Simulation summary

crystal	symmetry	case	theory	remark	E_surf [J m-2]
Fe3Ni2	C2/m	(110) surface	DFT (PBEsol)	-	2.7
(0 0 1)-oriented Al22Mg7O40 surface	Cm, No. 8	-	r2SCAN meta-GGA	-	2.2
Cs2CoBr4	Pnma	(210) surface	r²SCAN+rVV10	-	0.2
FeCo3	Immm	(114) surface	r2SCAN meta-GGA	-	2.5
Na2SrSn	Pmmn	(001) surface	r2SCAN meta-GGA	-	0.4
LaCrO3 (lanthanum chromite)	R-3c, No. 167	(10-14)-oriented surface	r²SCAN+U	-	1.5
orthorhombic CoTe2	Pnnm	(010) surface	r2SCAN meta-GGA	-	0.5
(0 0 1)-oriented AlPtSc surface	I4mm, No. 107	-	r2SCAN meta-GGA	-	1.6
(1 1 4)-oriented BeMn5B2 surface	I4/mcm, No. 140	-	r2SCAN meta-GGA	-	2.5
(0 1 0)-oriented Pd2V surface	Immm, No. 71	-	r2SCAN meta-GGA	-	1.9
(2 1 1)-oriented Fe8Nb3Zr surface	P-4m2, No. 115	-	r2SCAN meta-GGA	-	2.6
(1 0 1)-oriented MoV8Ge surface	P2/m, No. 10	-	r2SCAN meta-GGA	-	2.5
LiH (lithium hydride)	F-43m, No. 216	(1 1 0)-oriented surface	r2SCAN meta-GGA	-	0.5
(1 1 -2)-oriented VLiTe2 surface	C2/m, No. 12	-	r2SCAN meta-GGA	-	0.3
(01-11)-oriented 1T-molybdenum disulfide surface	-	-	r²SCAN+rVV10	perhaps lowered by a distortion	0.3
(0 0 1)-oriented Co2KN2 surface	I4/mcm, No. 140	-	r2SCAN meta-GGA	-	0.4
(3 3 1)-oriented zinc-blende lithium bromide surface	-	-	r2SCAN meta-GGA	-	0.3
(20-23)-oriented Re2W2ScC4 surface	P63mc, No. 186	-	r2SCAN meta-GGA	perhaps lowered by a distortion	2.8
(0001)-oriented Sn4MnTi surface	P6222, No. 180	-	r2SCAN meta-GGA	-	0.7
(1 1 0)-oriented Y2BC2H surface	Pnma, No. 62	-	r2SCAN meta-GGA	-	1.3
(1 1 4)-oriented Au2Cu2Mn4N surface	I4/mmm, No. 139	-	r2SCAN meta-GGA	-	1.4
(1 0 1)-oriented RhSr2O5 surface	P212121, No. 19	-	r2SCAN meta-GGA	-	0.7
(1 1 2)-oriented CuRh5Y6 surface	Cmmm, No. 65	-	r2SCAN meta-GGA	-	1.3
akimotoite (magnesium metasilicate)	-	(2-1-16)-oriented surface	r2SCAN meta-GGA	-	1.3
(1 0 1)-oriented Ti3Ca4Sr4Ge5O24 surface	I41/a, No. 88	-	r2SCAN meta-GGA	perhaps lowered by a distortion	1.5
PdS2O7	I4/m	(110) surface	r²SCAN+rVV10	-	0.1
(1 0 0)-oriented La2BaSe4 surface	I-42d, No. 122	-	r2SCAN meta-GGA	may be polar	0.8
Li2O (lithium oxide)	P63/mmc, No. 194	(10-11)-oriented surface	r2SCAN meta-GGA	perhaps lowered by a distortion	0.2
Fe4AlGeO8	P213	(201) surface	r2SCAN meta-GGA	may be polar	1.4
Cs4MnCl6	R-3c	(01-11) surface	r²SCAN+U+rVV10	-	0.3
(0 0 1)-oriented Ti2Cr2La3Sr2N10 surface	I4/mmm, No. 139	-	r2SCAN meta-GGA	-	0.7
(0 1 0)-oriented CoZr3 surface	Cmcm, No. 63	-	r2SCAN meta-GGA	-	1.5